Calculated properties

WOBr$_3$ (C2/m) by r2SCAN+U+rVV10 → formation enthalpy -1.0 eV atom⁻¹ [measured: WOBr3 (phase not stated): formation enthalpy -527 kJ/mol, or -1.09 eV/atom (single crystal)]
WPN$_3$ (P31m) by DFT (r2SCAN) → formation enthalpy -0.5 eV atom⁻¹
AlCr (Cmmm), no spin by DFT (r2SCAN) → formation enthalpy 0.1 eV atom⁻¹
Fe$_2$Li$_3$Si$_2$O$_8$ (P1) by r2SCAN+U → formation enthalpy -2.4 eV atom⁻¹
CrLuF$_5$ (P4/mmm) by DFT (r2SCAN) → formation enthalpy -3.6 eV atom⁻¹
VMgH$_4$ (R$\bar{3}$m), no spin by DFT (PBE) → formation enthalpy -0.1 eV atom⁻¹
AlCdBa (Pnma) by r2SCAN+rVV10 → formation enthalpy -0.3 eV atom⁻¹
TiTlCl$_3$ (Cmcm) by r2SCAN+U+rVV10 → formation enthalpy -1.6 eV atom⁻¹